DFT results

At the r2SCAN meta-GGA level, ordered Hf$_{3}$Co$_{2}$Si$_{0.5}$Ge$_{2.5}$ in Cm, No. 8 shows a mean distance from Si to its 9 nearest neighbours of 2.583 Å and a mean distance from Ge to its 9 nearest neighbours of 2.681 Å.